Simulation summary

NbO (Pm-3m) / optB88-vdW//rev-vdW-DF2 (remark: not checked against measurements; has imaginary modes) / ΔHf(298 K) from Nb(s) and O₂(g, 1 bar), harmonic approximation -2.229 eV/atom
CNC(CH3)NCHO adsorbed on Ir(111) / rev-vdW-DF2 (remark: this method missed its lab check) / formation energy with CH₄(g), NH₃(g), H₂O(g) and H₂(g) as reference species 4.58 eV
dissociation of SiCl₃N(CH₃)₂* into SiCl₂N(CH₃)₂* and Cl* on Si-terminated hexagonal MoSi₂(101̄1) / optB88-vdW//rev-vdW-DF2 (remark: the same calculation in rev-vdW-DF2 missed its lab check; the saddle is mainly another motion than the bond's breaking) / activation energy (Ea) relative to the adsorbed reactant state 0.75 eV / ETS relative to the gas-phase reactant -0.05 eV
clean CoSi₂(111) surface with Si–Co–Si trilayer termination, surface Co atom (bonded to 7 Si, and to C of the adsorbate; 0.3 Å below the adsorbate-free surface's top heavy atom) beside intact adsorbed CO, adsorbed at a surface density of 0.91 × 10¹⁴ per cm² / r²SCAN on r²SCAN+rVV10 geometries / ground-state QTAIM charge of Co -0.67 e / Bader charge on core-ionised Co, counting the hole's positive charge -0.47 e
the gas-phase dissociation TaO(NH2)3 → Ta(NH2)3 + O / PBE0-D3(BJ)//ωB97X-D3(BJ) (remark: not checked against measurements) / ΔE_diss(0 K) 8.34 eV
amorphous InGaZnO4 of low density (4.75 g/cm³), hydroxyl's O at interstitial H (charge +1) / LAK with a full core hole on r²SCAN geometries (remark: such values missed their lab check; a learned potential made the glass; some sites include a lasting rearrangement of the glass) / shift of the onset of the O K-edge absorption (relative to the same atom without the defect, mean over the 3 sites where it's bonded to 2 In) 1.99 eV / site-averaged O K-edge onset shift ΔE_onset for O bonded to 2 In and 1 Zn (3 sites, relative to the same atom in the defect-free cell) 2.14 eV / site-averaged O K-edge onset shift ΔE_onset for O bonded to 1 In and 2 Zn (6 sites, relative to the same atom in the defect-free cell) 2.00 eV / change in centroid energy of an atom's O K-edge absorption on introducing the defect, average of 16 sites 0.81 eV / change in centroid energy of an atom's O K-edge absorption on introducing the defect, lowest of 16 sites 0.49 eV / O K-edge absorption centroid shift relative to the same atom without the defect, maximum over 16 sites 1.36 eV
a regular Si-Si bond near the interface of Si4O5N2 on Si(001), 0.1 Å into the amorphous Si4O5N2 from interface 2, total charge 0, reaction: among the atoms of Si-Si + H2O, a step that breaks Si-Si and O-H and forms Si-H, Si-O and Si-H / DFT-r2SCAN (remark: one path at one site in one model; not checked against measurements) / initial-state energy relative to the isolated neutral site and gas-phase H₂O 0.11 eV / final-state energy relative to the isolated neutral site and gas-phase H₂O 1.49 eV
cubic diamond (carbon), zinc interstitial defect (Znᵢ), q = -1, 1 unpaired spin, defect density 1e20 cm⁻³, without phonon-carrier scattering / r²SCAN + T-matrix and Boltzmann transport (remark: this method missed its lab check on dopants that give free carriers; leaves out scattering by the defect's spin or reorientation) / lattice contribution to the thermal conductivity at 200 K 783 W m⁻¹ K⁻¹ / lattice contribution to the thermal conductivity at 400 K 390 W m⁻¹ K⁻¹ / lattice contribution to the thermal conductivity at 600 K 343 W m⁻¹ K⁻¹
CH3CH(CH3)NCCH2 adsorbed on Si-terminated NiSi2(111) / rev-vdW-DF2 (remark: this method missed its lab check) / ΔE_ads (negative for stable adsorption) -2.23 eV / formation energy relative to CH₄(g), NH₃(g) and H₂(g) 3.93 eV
HI* → H* + I* on Al-terminated Al₃Ti(110) / optB88-vdW//rev-vdW-DF2 (remark: not checked against measurements) / ΔEr (each adsorbed species calculated separately) -1.44 eV
aqueous conversion of [Ge(C4H4O6)(OH)3(H2O)]⁻ (octahedral, singlet, ligand bound by 1 alcohol O and 1 carboxyl O, protonated at alcohol O and carboxyl O) to [Ge(C4H4O6)(OH)3]⁻ (trigonal bipyramidal, singlet, ligand bound by 1 alcohol O and 1 carboxyl O, protonated at alcohol O and carboxyl O), balanced by liquid water; ligand, in any protonation state: L-tartrate / ωB97M-V/SMD//B3LYP-D4 with 12 explicit outer waters and a learned potential's vibrations (remark: not checked against measurements; unsure by about 10 kJ/mol) / ΔG°(25 °C) 15.0 kJ/mol
conversion of [Ge(H₃SiO₄)(OH)₃] to [Ge(H₃SiO₄)₂(OH)₂] in water with uptake of H₄SiO₄ and release of H₂O, ligand, in any protonation state: silicate / PBE0-D3(BJ)/SMD//B3LYP-D4 with no outer waters (remark: not checked against measurements, and ωB97M-V/SMD's mean absolute error on binding constants is 8.1 log units) / log Keq at 25 °C 0.0